{"formula": "Ba3Al2MoO8", "sg": "P-3m1", "xc": "r2SCAN+U", "absolute value of the nuclear quadrupole coupling constant of molybdenum [MHz]": 8.12, "highest Mo NQR frequency [MHz]": 2.43}
{"formula": "LiTaO3", "sg": "P4/mbm", "xc": "r2SCAN meta-GGA", "absolute value of the nuclear quadrupole coupling constant of tantalum [MHz]": 314, "highest Ta NQR frequency [MHz]": 67.2}
{"formula": "KHf(CO3)(PO4)", "sg": "P2_1", "xc": "r2SCAN meta-GGA", "absolute value of the nuclear quadrupole coupling constant of hafnium [MHz]": 943, "highest Hf NQR frequency [MHz]": 189, "carbon electric field gradient (V_zz) [×10²¹ V/m²]": 2.71, "asymmetry parameter of the electric field gradient at C": 0.67, "phosphorus electric field gradient (V_zz) [×10²¹ V/m²]": -0.83, "asymmetry parameter of the electric field gradient at P": 0.67}
{"formula": "Na2CeCoF8", "sg": "P2/m", "xc": "r2SCAN+U", "absolute value of the nuclear quadrupole coupling constant of cobalt [MHz]": 47.5, "highest Co NQR frequency [MHz]": 9.57}
{"formula": "La2Rh3PdSb4", "sg": "P-4m2", "xc": "r2SCAN meta-GGA", "absolute value of the nuclear quadrupole coupling constant of palladium [MHz]": 6.33, "highest Pd NQR frequency [MHz]": 1.90}
{"formula": "KCo2ScCl8", "sg": "C2/m", "xc": "r2SCAN+U+rVV10", "absolute value of the nuclear quadrupole coupling constant of cobalt [MHz]": 16.9, "highest Co NQR frequency [MHz]": 3.62, "scandium electric field gradient (V_zz) [×10²¹ V/m²]": -1.15, "asymmetry parameter of the electric field gradient at Sc": 0.17, "absolute value of the nuclear quadrupole coupling constant of scandium [MHz]": 6.09, "highest Sc NQR frequency [MHz]": 1.30}
{"formula": "BaCu2Sb2", "sg": "C2/m", "xc": "r2SCAN meta-GGA", "absolute value of the nuclear quadrupole coupling constant of copper [MHz]": 9.11, "highest Cu NQR frequency [MHz]": 4.56, "antimony electric field gradient (V_zz) [×10²¹ V/m²]": 26.1, "asymmetry parameter of the electric field gradient at Sb": 0.24, "absolute value of the nuclear quadrupole coupling constant of antimony [MHz]": 342, "highest Sb NQR frequency [MHz]": 102}
{"formula": "SrTiVO5", "sg": "C2/c", "xc": "r2SCAN+U", "absolute value of the nuclear quadrupole coupling constant of titanium [MHz]": 50.2, "highest Ti NQR frequency [MHz]": 10.7, "vanadium electric field gradient (V_zz) [×10²¹ V/m²]": -4.54, "asymmetry parameter of the electric field gradient at V": 0.46, "absolute value of the nuclear quadrupole coupling constant of vanadium [MHz]": 5.71, "highest V NQR frequency [MHz]": 1.20}